DFT results

We ran rev-vdW-DF2 on r2SCAN+rVV10 geometries on one Ti atom on free-standing graphene with a divacancy (remark: not checked against measurements; leaving the opening costs more) and found that its penetration barrier through the sheet from the landing site is 1.31 eV.

When one Ta adatom on freestanding monolayer h-BN with a ring vacancy of six atoms whose 6 edge atoms each bear one H is calculated with r2SCAN+rVV10 (remark: not checked against measurements; a trap on the path costs more to leave; leaving the opening costs more), the penetration barrier through the sheet from the landing site is 0.08 eV.

We ran HSE06+rVV10 on r2SCAN+rVV10 geometries on single Al atom on free-standing monolayer 1H-MoSe2 with a V_MoSe3 vacancy complex (one Mo and three neighbouring Se, cut from the upper face) (remark: not checked against measurements; leaving the opening costs more) and found that its through-sheet diffusion barrier from above, starting at the landing site is 0.35 eV and its bottom-to-top penetration barrier (E_b) from the as-landed adsorbed state is 0.01 eV.

We ran r2SCAN+rVV10 on one Y atom on free-standing monolayer 1H-WS2 with one S vacancy in the upper face (remark: not checked against measurements) and found that its through-sheet diffusion barrier from above, starting at the landing site is 8.06 eV and its bottom-to-top penetration barrier (E_b) from the as-landed adsorbed state is 5.19 eV.

When one W atom on free-standing monolayer 1T-TiS2 with two S vacancies, one in each face and as close as they can be is calculated with RPBE on r2SCAN+rVV10 geometries (remark: not checked against measurements; the empty opening is metastable; a trap on the path costs more to leave; assumes that the spin changes freely), the penetration barrier through the sheet from the landing site is 1.24 eV.

We ran RPBE on r2SCAN+rVV10 geometries on one Rh atom on substrate-free monolayer 1H-MoS2 with one vacant Mo site (remark: not checked against measurements; a trap on the path costs more to leave; assumes that the spin changes freely; leaving the opening costs more) and found that its penetration barrier through the sheet from the landing site is 0.12 eV.

When one Cs atom on defect-free freestanding single-layer 1H-MoTe2 is calculated with r2SCAN+rVV10 (remark: not checked against measurements), the penetration barrier through the sheet from the landing site is 7.36 eV and the permeation barrier across the sheet, referenced to the lowest-energy site is 7.40 eV.

When one Cs atom on a free-standing pristine HfS2 monolayer with the octahedral 1T structure is calculated with rev-vdW-DF2 on r2SCAN+rVV10 geometries (remark: not checked against measurements; may not be converged), the penetration barrier through the sheet from the landing site is 7.94 eV.